First-principles data

Q: What does DFT-PBEsol give for orthorhombic Pt$_{5}$Re (Cmmm)?
A: The D(E) averaged from about 0.2 eV below to about 0.2 eV above E$_{F}$ is 1.052 states/eV per atom, the G$_{Hill}$ is 111.9 GPa, the modulus of elasticity (Hill average) is 298.9 GPa, the ν$_{VRH}$ is 0.336, the v$_{L}$ (polycrystal) is 4.580 km s⁻¹ and the transverse elastic wave velocity in the polycrystal is 2.277 km s⁻¹.

Q: What does DFT-r2SCAN give for tetragonal PbZrTe (P4/nmm) (on the lattice of ZrGeTe)?
A: The D(E) averaged from about 0.2 eV below to about 0.2 eV above E$_{F}$ is 0.272 states/eV per atom.

Q: What does DFT-HSE06 give for orthorhombic NiPtMoTa (Pmmm)?
A: The D(E) averaged from about 0.2 eV below to about 0.2 eV above E$_{F}$ is 0.510 states/eV per atom and the average v$_{F}$ is 4.891 10⁵ m/s.

Task: estimate the OFR2 result for hexagonal RhTiSc (P-62m).
Answer: D(E) averaged from about 0.2 eV below to about 0.2 eV above E$_{F}$ 1.213 states/eV per atom

Q: What does DFT-r2SCAN give for La2PdCuGe2 (P-6m2)?
A: The D(E) averaged from about 0.2 eV below to about 0.2 eV above E$_{F}$ is 0.488 states/eV per atom, the unscreened plasma energy averaged over polarisation directions is 2.926 eV, the Drude plasma frequency for light polarized in the basal plane is 3.541 eV, the unscreened plasma frequency along c is 0.788 eV, the ρ × λ (directional average) is 28.49 10⁻¹⁶ Ω m² and the basal-plane resistivity scaling figure of merit (ρ$_{0λ}$) is 19.55 10⁻¹⁶ Ω m².

Q: What does MS0 give for tetragonal Cr$_{3}$V$_{2}$ (I4/mmm) (-0.5% biaxial strain in the (110) plane)?
A: The D(E) averaged from about 0.2 eV below to about 0.2 eV above E$_{F}$ is 0.655 states/eV per atom, the ΔE vs. the undeformed cell is 0.627 meV/atom and the average in-plane normal stress (+ tensile, − compressive) is -1.768 GPa.

Q: What does WC give for cubic La$_{4}$O (Pm-3m)?
A: The D(E) averaged from about 0.2 eV below to about 0.2 eV above E$_{F}$ is 1.118 states/eV per atom.

Q: What does WC give for orthorhombic Ru$_{2}$WTi (Cmcm)?
A: The D(E) averaged from about 0.2 eV below to about 0.2 eV above E$_{F}$ is 0.956 states/eV per atom.

Task: estimate the DFT-r2SCAN result for orthorhombic WSi$_{2}$C$_{3}$ (Imm2) (-0.75% uniaxial strain along [001]).
Answer: D(E) averaged from about 0.2 eV below to about 0.2 eV above E$_{F}$ 0.377 states/eV per atom, ΔE vs. the undeformed cell 0.472 meV/atom and σ (uniaxial, tension positive) -1.845 GPa

Task: estimate the optB88-vdW result for orthorhombic ordered LaHf$_{0.5}$Zr$_{0.5}$Ge (Immm).
Answer: D(E) averaged from about 0.2 eV below to about 0.2 eV above E$_{F}$ 1.396 states/eV per atom

Q: What does DFT-PBEsol give for tetragonal Ni$_{5}$SiAs (P4/mmm) (-1% uniaxial strain along [001])?
A: The D(E) averaged from about 0.2 eV below to about 0.2 eV above E$_{F}$ is 0.578 states/eV per atom, the ΔE vs. the undeformed cell is 0.337 meV/atom and the σ (uniaxial, tension positive) is -0.795 GPa.

Task: estimate the DFT-PBEsol result for Nb3MoCo2 (Fmm2).
Answer: D(E) averaged from about 0.2 eV below to about 0.2 eV above E$_{F}$ 0.944 states/eV per atom, G$_{Hill}$ 81.26 GPa, modulus of elasticity (Hill average) 218.2 GPa, unscreened plasma energy averaged over polarisation directions 3.333 eV, ρ × λ (directional average) 13.11 10⁻¹⁶ Ω m² and ν$_{VRH}$ 0.343